Calculated properties

The (110) face of Ru-Rh-Pd compound RuRh2Pd (space group #123) (film 7.6 angstroms in thickness) was studied in mTASK, where its work function φ equals 4.35 eV. Within DFT (r2SCAN), the (100) face of SbScTe (space group #139) (film 8.3 angstroms in thickness) is found to have a work function φ of 4.27 eV. Within DFT (r2SCAN), the (11-20) face of zinc tungsten molybdenum nitride (Zn2WMoN4) (space group #187) (film 5.8 angstroms in thickness) is found to have a work function φ of 4.00 eV. Within DFT (r2SCAN), the (11-20) face of Ag-Cu-Al compound AgCu4Al3 (space group #156) (film 5.5 angstroms in thickness) is found to have a work function φ of 4.22 eV. The (001) face of silver sulfide (AgS2) (space group #205) (film 9.2 angstroms in thickness) was studied in BEEF-vdW, where its work function φ equals 5.39 eV. The (10-10) surface of ScAgSn (space group P63mc) (7.9 Å film) was studied in hybrid DFT (HSE06), where its work function φ equals 4.37 eV. The (001) surface of SrNbO3 (space group Pnma) (8.5 Å film) was studied in r²SCAN+D3(BJ)-ATM, where its work function φ equals 2.78 eV. Within vdW-DF-cx, the (10-10) surface of Y2Zn6Ge3 (space group P-62m) (12.9 Å film) is found to have a work function φ of 3.53 eV. Within HISS, the (100) face of strontium iridium nickel antimonide (SrIrNiSb2) (space group #129) (film 11.4 angstroms in thickness) is found to have a work function φ of 4.15 eV. A nanosheet of indium bismuth telluride (InBi2Te4) (space group #166) (1L) was studied in r²SCAN+D4, where its work function φ equals 4.76 eV. Within DFT (r2SCAN), the (110) face of V-Rh-Pt compound V5RhPt4 (space group #123) (film 7.6 angstroms in thickness) is found to have a work function φ of 4.82 eV. The (110) face of Sc-Hf-Ir-Co compound ScHfIrCo (space group #216) (film 4.5 angstroms in thickness) was studied in hybrid DFT (HSE06) (remark: doubtful), where its work function φ equals 3.89 eV.